r2SCAN shifted to the HSE06 gap predicts that NaBi3O4At2 (space group Amm2, #38) has a long-wavelength index of refraction of 2.54, an electronic contribution to the dielectric constant of 6.45, a refractive index n (λ = 589 nm) of 2.80, a long-wavelength refractive-index anisotropy of 0.184, a birefringence at a wavelength of 589 nm of 0.311 and an optical absorption edge at 1 μm⁻¹ (direct transitions only) of 2.35 eV.

r²SCAN gives Cu5Au (space group Amm2) an unscreened plasma frequency of 7.68 eV, a v_F,rms of 9.63 ×10⁵ m/s, a ρ·λ of 8.50 ×10⁻¹⁶ Ω m², a lowest free-carrier plasma energy of 7.03 eV, a largest principal value of ω_p of 8.27 eV and a product of resistivity and electron mean free path along the most favourable axis of 7.91 ×10⁻¹⁶ Ω m².

r²SCAN predicts that Na3Ce2MnS6 (space group C2/m) has a magnetic polarization J of 0.26 T and a spin polarization of the density of states at the Fermi level of 100 %.

r²SCAN predicts that Sr2Ca6IrPt (space group Fm-3m, #225) has a Fermi-level density of states of 0.69 per eV per atom.

r2SCAN+rVV10 predicts that InSn2Te4 (space group I-42d) has a ρλ along the worst axis of 48.1 ×10⁻¹⁶ Ω m².

r²SCAN gives Sc5RhCu4 (space group P4/mmm, #123) an average Bader charge of Sc of 1.51 e, an average Bader charge of Rh of -1.74 e and an average Bader charge of Cu of -1.46 e.

r2SCAN+rVV10 predicts that Ca3BN2I3 (space group R32, #155) has an average Bader charge of Ca of 1.54 e, an average Bader charge of B of 2.14 e, an average Bader charge of N of -2.20 e and an average Bader charge of I of -0.78 e.

r²SCAN predicts that La2Pd2Pt6Sb (space group Amm2) has an optical reflectivity R at 450 nm of 52 %, an optical reflectivity R at 550 nm of 55 %, an optical reflectivity R at 633 nm of 59 % and an optical reflectivity R at 650 nm of 60 %.

r2SCAN+rVV10 shifted to the HSE06 gap gives Rb3KNa2Bi2 (space group P3m1) a long-wavelength index of refraction of 2.83, an electronic contribution to the dielectric constant of 8.03, a refractive index n (λ = 589 nm) of 3.22, a long-wavelength refractive-index anisotropy of 0.191, a birefringence at a wavelength of 589 nm of 0.028 and an optical absorption edge at 1 μm⁻¹ (direct transitions only) of 0.61 eV.

r2SCAN+rVV10 predicts that Rb4CeY3Te8 (space group R-3m, #166) has an average Bader charge of Rb of 0.78 e, an average Bader charge of Ce of 1.71 e, an average Bader charge of Y of 1.89 e and an average Bader charge of Te of -1.31 e.

r²SCAN gives LaW2B6 (space group Immm, #71) a Fermi-level density of states of 0.27 per eV per atom.

r²SCAN gives Sr3In4Ge2 (space group C2/m) an ε_1 at 633 nm of 9.7 and an imaginary part of the dielectric constant at a wavelength of 633 nm of 30.

r²SCAN predicts that CsPaPuO6 (space group Imma, #74) has an E_hull of 54 meV/atom, a cohesion energy of 6.07 eV/atom, a density ρ of 6.66 g/cc and a formation energy with SOC of -3.097 eV/atom.

r²SCAN predicts that ThCr2Si2-type SmCo2Si2 has a volume per atom of 14.9 Å³/atom.

r2SCAN+rVV10 predicts that the 119Sn Mössbauer spectrum of InSn2Sb (space group I-42d, #122) has a tin isomer shift referenced to SnO2 or CaSnO3 of 2.16 mm/s, a Mössbauer quadrupole splitting of tin of 1.88 mm/s, an electric field gradient (EFG) V_zz at tin nuclei of -21.5 ×10²¹ V/m² and an EFG asymmetry parameter η at the Sn site of 0.58.

HSE predicts that KBiCdCl6 (space group P-31c) has a calculated minimum direct energy gap of 5.10 eV, a calculated energy gap including spin-orbit interaction of 3.96 eV and a calculated minimum direct band gap with spin-orbit coupling of 3.99 eV.